Computed values

Task: estimate the DFT (LDA) result for a neutral Zr monovacancy (site 1 of 3) in Si7Zr10 (space group P-31m) (34-atom supercell, Si-rich conditions) (remark: doubtful: it includes the strain energy of another functional's geometry).
Answer: defect formation energy 2.22 eV

Task: estimate the MACE-MPA-0 (machine-learned potential) result for a neutral Si-on-Ti antisite in HfMoSi6Ti (space group P2) (36-atom host supercell, chemical potentials taken from the elemental phases).
Answer: defect formation energy 3.88 eV

Q: What does DFT (r2SCAN) give for a neutral Sc monovacancy (14-fold site) in AgPd4Sc3 (space group R-3m) (32-atom host supercell, chemical potentials taken from the elemental phases) (remark: doubtful)?
A: The defect formation energy is 2.64 eV.

Task: estimate the r²SCAN+SOC result for a neutral Ge self-interstitial in Ca2Cu4Ge3Pd (space group P-4m2) (30-atom host supercell, chemical potentials taken from the elemental phases) (remark: doubtful: it includes the strain energy of another functional's geometry).
Answer: defect formation energy 1.50 eV

Q: What does r²SCAN+rVV10 give for a neutral Sr monovacancy (4-fold site) in O8Sr3Ta2 (space group R-3m) (52-atom host supercell, chemical potentials taken from the elemental phases) (remark: doubtful: the cell's symmetry or starting geometry may have kept it from a lower structure)?
A: The defect formation energy is 10.17 eV.

Task: estimate the DFT (PBEsol) result for a neutral Se monovacancy (site 4 of 4) in MgPbSe6Sn4 (space group P2/m) (24-atom host supercell, chemical potentials taken from the elemental phases).
Answer: defect formation energy 2.22 eV

Q: What does DFT (PBEsol) give for a neutral Ba monovacancy in Ba2O6ReSr (space group C2/m) (30-atom host supercell, chemical potentials taken from the elemental phases)?
A: The defect formation energy is 3.30 eV.

Q: What does DFT (r2SCAN) give for a neutral Ti self-interstitial in Co3Ti5 (space group P63/mcm) (32-atom supercell, Co-rich conditions)?
A: The defect formation energy is 1.74 eV.

Task: estimate the PET-MAD-S 1.6 (machine-learned potential) result for a neutral Ga monovacancy (site 2 of 3) in BGa3N2P2 (space group P3m1) (32-atom host supercell, chemical potentials taken from the elemental phases).
Answer: defect formation energy 1.10 eV

Q: What does DFT (r2SCAN) give for a neutral Ir vacancy in IrB (space group P63/mmc) (32-atom cell, Ir-rich)?
A: The defect formation energy is 1.91 eV.

Task: estimate the DFT (r2SCAN) result for a neutral In monovacancy in InNZr3 (space group Cmcm) (30-atom host supercell, chemical potentials taken from the elemental phases).
Answer: defect formation energy 2.97 eV

Q: What does MS-PBEl give for neutral interstitial Xe in AlSnTi2 (space group P4/mmm) (32-atom host supercell, chemical potentials taken from the elemental phases) (remark: doubtful: it includes the strain energy of another functional's geometry)?
A: The defect formation energy is 9.66 eV.

Task: estimate the DFT (PBEsol) result for a neutral Sn-on-Na antisite (site 2 of 2) in CdCl6Na2Sn (space group R3) (30-atom host supercell, chemical potentials taken from the elemental phases).
Answer: defect formation energy 3.59 eV

Task: estimate the PET-MAD-S 1.6 (machine-learned potential) result for a neutral Pt monovacancy (site 2 of 3) in Ca2Pt4Si3Zn (space group P-4m2) (40-atom host supercell, chemical potentials taken from the elemental phases).
Answer: defect formation energy 1.69 eV

Task: estimate the PET-OMAD-S (machine-learned potential) result for a neutral S vacancy in La3Sb2S (space group P-3m1) (24-atom cell, from the pure elements).
Answer: defect formation energy 3.96 eV

Q: What does DFT (PBEsol) give for a neutral Mo-on-Zr antisite (site 2 of 2) in C5Hf2MoZr2 (space group R3m) (30-atom host supercell, chemical potentials taken from the elemental phases)?
A: The defect formation energy is 1.86 eV.

Q: What does DFT (r2SCAN) give for a neutral Al monovacancy in δ-lithium metaaluminate (40-atom host supercell, chemical potentials taken from the elemental phases)?
A: The defect formation energy is 12.67 eV.

Q: What does SevenNet-l3i5 (machine-learned potential) give for neutral interstitial B in CrHf2N3 (space group Immm) (30-atom host supercell, chemical potentials taken from the elemental phases)?
A: The defect formation energy is 2.08 eV.

Q: What does SCAN give for a neutral Nb monovacancy in B2CaNbO6 (space group R-3) (40-atom host supercell, chemical potentials taken from the elemental phases) (remark: doubtful: it includes the strain energy of another functional's geometry)?
A: The defect formation energy is 5.27 eV.

Q: What does PBEsol+D3 give for a neutral Te vacancy (site 1 of 2) in Cd4HgS3Te2 (space group Cm) (30-atom cell, from the pure elements) (remark: doubtful: it includes the strain energy of another functional's geometry)?
A: The defect formation energy is 2.57 eV.

Task: estimate the rVV10 result for neutral interstitial H in Hf3Se8Sn (space group P2/m) (24-atom host supercell, chemical potentials taken from the elemental phases).
Answer: defect formation energy 0.25 eV

Q: What does rVV10 give for a neutral Hf vacancy (next to 6 S) in Hf3Zr2S6Se4 (space group P3m1) (45-atom cell, from the pure elements)?
A: The defect formation energy is 7.04 eV.

Q: What does mBEEF give for a neutral Y monovacancy in N2YZr (space group P4/mmm) (32-atom host supercell, chemical potentials taken from the elemental phases) (remark: doubtful: it includes the strain energy of another functional's geometry)?
A: The defect formation energy is 4.17 eV.

Q: What does DFT (PBEsol) give for a neutral Ga monovacancy in Ca2Cu3Ga (space group P63/mmc) (36-atom host supercell, chemical potentials taken from the elemental phases)?
A: The defect formation energy is 2.16 eV.

Q: What does r²SCAN-L give for neutral interstitial Li in ordered Si0.5Ge0.3Sn0.2 (space group Imm2) (30-atom host supercell, chemical potentials taken from the elemental phases) (remark: doubtful: it includes the strain energy of another functional's geometry)?
A: The defect formation energy is 0.24 eV.

Task: estimate the hybrid DFT (HSE06) result for a neutral Cu monovacancy (next to 3 Sb) in ordered CaCuAs0.5Sb0.5 (space group P-6m2) (24-atom host supercell, chemical potentials taken from the elemental phases) (remark: doubtful: it includes the strain energy of another functional's geometry).
Answer: defect formation energy 0.29 eV

Q: What does DFT (PBEsol) give for a neutral As monovacancy (site 3 of 6) in ordered Ga0.375Al0.625P0.25As0.75 (space group R3m) (48-atom host supercell, chemical potentials taken from the elemental phases)?
A: The defect formation energy is 3.27 eV.

Task: estimate the DFT (r2SCAN) result for a neutral Sn monovacancy (site 2 of 3) in InNi2Sn (space group Pmm2) (24-atom host supercell, chemical potentials taken from the elemental phases).
Answer: defect formation energy 2.54 eV

Task: estimate the PET-OMAD-S (machine-learned potential) result for a neutral Ag monovacancy (site 1 of 2) in Ag2CsHfRbSe4 (space group P2) (36-atom host supercell, chemical potentials taken from the elemental phases).
Answer: defect formation energy 0.76 eV

Q: What does r²SCAN+rVV10 give for a neutral Sc-on-Ir antisite in CuIrSc2 (space group P4/mmm) (32-atom host supercell, chemical potentials taken from the elemental phases)?
A: The defect formation energy is 3.30 eV.

Q: What does r²SCAN+D3(BJ) give for a neutral In-on-Al antisite in In5Al2As7 (space group I-4m2) (28-atom cell, from the pure elements)?
A: The defect formation energy is 0.40 eV.

Task: estimate the DFT (LDA) result for a neutral In monovacancy (site 1 of 3) in ordered In0.375Ga0.625P0.875As0.125 (space group Pmm2) (32-atom host supercell, chemical potentials taken from the elemental phases) (remark: doubtful: it includes the strain energy of another functional's geometry).
Answer: defect formation energy 4.19 eV